DFT results

DFT (PBE) gives ScAl2N3 (Cm) (-1.2% uniaxial strain along [100]) a unit-cell edge length a of 11.62 angstrom, a b lattice parameter of 3.272 angstrom, a c of 7.668 angstrom, a volumetric mass density of 3.296 g/cm3, a mean NN distance of 1.926 angstrom and a shortest Sc nearest-neighbour distance of 2.019 angstrom.